DFT results

Formula  Symmetry  System  Method  Remark  Net spin on all the Co atoms [electrons]  Net spin on all the Hf atoms [electrons]  Net spin on all the O atoms [electrons]
monoclinic HfO2  P21/c  Co on Hf's site, charge +1, spin 1, about C1 symmetry  r2SCAN on HSE06 geometries  a lower, rearranged state exists; the ground state is unsure  1.03  -0.02  0.98